LDA on r2SCAN+rVV10 geometries gives (001)-oriented polar orthorhombic Hf0.5Zr0.5O2 (space group Pca2_1) between short-circuited (110)-oriented tungsten electrodes (single-domain ordered alloy film of 8 cation planes at a biaxial strain of +2%, atomically sharp contacts to bcc tungsten strained to match it, polarization with respect to the cubic fluorite phase) (remark: the same calculation in HSE06 missed its lab check) an electron barrier (interface that the polarization points toward) of 1.72 eV.
ωB97X-D3(BJ) gives the reactant complex of the gas-phase ligand exchange Rh(MeCp)(chd) + AlCl3 → Rh(chd)Cl + Al(MeCp)Cl2 (singlet; chd: 1,3-cyclohexadiene) a Al-C distance (bond that the reaction forms) of 2.17 Å and a Al-C Mayer bond order (bond that the reaction forms) of 0.58.
rev-vdW-DF2 predicts that Al(N(CH3)2)2 adsorbed on Al/Cu-terminated η2-CuAl(001) (axes b < c < a) (remark: this method missed its lab check) has a formation energy (against Al(s), CH4(g), NH3(g) and H2(g)) of 0.90 eV.
transition-state theory on HSE06-D3(BJ)//r2SCAN+rVV10 with a ωB97M-V cluster correction gives the etch step (*N)2(*NH)SiCl + H2O(g) → (*N)(*NH)SiCl(OH) + *NH (H2O breaking the Si-N back bond (to *N)) on β-Si3N4(0001) (Cl: 6.0 nm⁻², NH: 6.0 nm⁻²) (supercell cross-section 1.50 nm²) (remark: r2SCAN+rVV10 missed its lab check on barriers) a log10 of the rate of crossing the barrier in s⁻¹ (from the gas at 1 Torr, per free site, 25 °C) of -37.0, a log10 of the rate of crossing the barrier in s⁻¹ (from the gas at 1 Torr, per free site, 250 °C) of -20.4, a log10 of the rate of crossing the barrier in s⁻¹ (from the gas at 1 Torr, per free site, 600 °C) of -11.4 and a log10 of the rate constant of crossing the barrier in s⁻¹ (from the adsorbed state, 25 °C) of -30.9.
r2SCAN meta-GGA predicts that C on O's site in HfO2 (space group Pca21) (on the O site with 4 Hf neighbours at a mean 2.18 Å, net spin 0 μB at charge +6 and 1 μB at charge +5, in a metastable form at charge +6) (remark: it has rearranged away from the named sites; one charge is never the lowest (negative U); an unsure charge correction; the carrier changes its orbital on the way; a lower structure may be missing; such barriers missed their lab check, and real ones can be far lower) has a Marcus capture barrier (hole capture at charge +5) of 0.09 eV.
optB88-vdW//rev-vdW-DF2 predicts that the reaction MoCl5* → MoCl4* + Cl* on Mo(321) precovered with 5.4 Si per nm² (1.11 nm² cell) (remark: the same calculation in rev-vdW-DF2 missed its lab check on clean surfaces' barriers; an adsorbed state may be short-lived; it may split as it lands) has an activation barrier from the adsorbed reactant of 0.04 eV.
DFT (PBEsol) predicts that a single Cu adatom on graphene under 1.5% of biaxial tension (remark: the same calculation in r2SCAN+rVV10 missed its lab check on metal adatoms) has an adsorption energy from the free atom (negative if bound) of -0.616 eV.
r2SCAN+rVV10 predicts that La-doped polar orthorhombic ZrO2 (Pca2₁) with La on 6.25% of cation sites and charge-compensating vacancies on 1.56% of O sites (Zr30La2O63 SQS (one configuration), (001) film strained biaxially by +2%, collective polarization reversal, anions crossing the cation planes, Pbcm-mediated) (remark: not checked against measurements) has a switching barrier of 134.6 meV per formula unit, an energy of the reversed state relative to the start, with the dopants left in place of 6.4 meV per formula unit and a spontaneous polarization (half the charge switched along c) of 68.9 μC/cm².
G0W0@ωB97X-D3(BJ)//ωB97X-D3(BJ) predicts that gaseous InH2Et (name: ethyldihydridoindium) (remark: not checked against measurements) has a binding energy of occupied level 8 (counted from the highest, with levels of like energy grouped) of 20.0 eV, a binding energy of occupied level 9 (counted from the highest, with levels of like energy grouped) of 23.6 eV, a binding energy of occupied level 10 (counted from the highest, with levels of like energy grouped) of 24.3 eV and a binding energy of occupied level 11 (counted from the highest, with levels of like energy grouped) of 24.5 eV.
PBE0-D3(BJ)/SMD//B3LYP-D4 gives HF2⁻-mediated Si-Si bond rupture of SiH2(NH2)-SiH3 in aqueous solution, a cluster model of SRN (silicon-rich nitride) (3 additional explicit water molecules, 1 M etchant, associative mechanism) (remark: this method missed its lab check; the change with temperature is unreliable) a log10 of the Eyring rate per bond in s⁻¹ (80 °C, 1 mol/L of etchant) of 4.7.
HSE06 hybrid DFT gives a Ti_{Zr}-C_{O} pair in baddeleyite (zirconia) (charge +1, spin 1/2, on the O site with 3 Zr at a mean 2.09 Å, about C1 symmetry, nucleus: Zr with 7 O at 2.03 to 2.38 Å, 3.16 Å from the atom with the most spin) (remark: hardly checked against measurements for such a metal; this charge is never the stable one; the isotropic part lacks core polarization) an axial ⁹¹Zr hyperfine coupling b (A∥ = a + 2b) of -2.43 MHz.
optB88-vdW//rev-vdW-DF2 gives Al(hfac) adsorbed on Al/Cu-terminated θ-CuAl2(101) (hfac: hexafluoroacetylacetonate) (remark: the same calculation in rev-vdW-DF2 missed its lab check) a formation energy (against Al(s), H2O(g), CH4(g), HF(g) and H2(g)) of 6.59 eV.
r2SCAN on r2SCAN+rVV10 geometries predicts that a C atom (bonded to 3 H and Si; one of 3 alike) of intact adsorbed SiMe3Cl on clean amorphous Al2O3 (surface coverage 0.90 nm⁻²) (remark: one small patch, and a learned potential made the glass; at best metastable, as a reacted form is lower) has a Bader charge of C (ground state) of -0.77 e, a Bader charge of C (with the core hole, counting its charge) of -1.44 e, an adsorbate's gain of Bader electrons with the core hole (which overstates the charge transfer) of 0.06 and a range of the initial-state C 1s shifts over the like atoms (highest less lowest) of 0.38 eV.
G0W0@ωB97X-D3(BJ)//ωB97X-D3(BJ) gives gaseous SbMe2(OiPr) (name: isopropoxodimethylantimony) (remark: not checked against measurements) a binding energy of occupied level 8 (counted from the highest, with levels of like energy grouped) of 14.3 eV, a binding energy of occupied level 9 (counted from the highest, with levels of like energy grouped) of 14.7 eV, a binding energy of occupied level 10 (counted from the highest, with levels of like energy grouped) of 15.2 eV, a binding energy of occupied level 11 (counted from the highest, with levels of like energy grouped) of 15.6 eV, a binding energy of occupied level 12 (counted from the highest, with levels of like energy grouped) of 17.3 eV and a binding energy of occupied level 13 (counted from the highest, with levels of like energy grouped) of 19.1 eV.
G0W0@ωB97X-D3(BJ)//ωB97X-D3(BJ) predicts that gaseous CF3CF=CH2 (name: 2,3,3,3-tetrafluoropropene) has a binding energy of occupied level 7 (counted from the highest, with levels of like energy grouped) of 16.9 eV, a binding energy of occupied level 8 (counted from the highest, with levels of like energy grouped) of 17.1 eV, a binding energy of occupied level 9 (counted from the highest, with levels of like energy grouped) of 17.5 eV and a binding energy of occupied level 10 (counted from the highest, with levels of like energy grouped) of 17.7 eV.
optB86b-vdW on r2SCAN geometries predicts that gallium diffusion via vacancies in tetragonal IrO2 (iridium oxide) (space group P4_2/mnm, No. 136) (on the Ir sublattice, in a pair with one Ir vacancy) (remark: the same calculation in r2SCAN missed its lab check) has an activation energy of diffusion at a fixed vacancy concentration of 4.62 eV.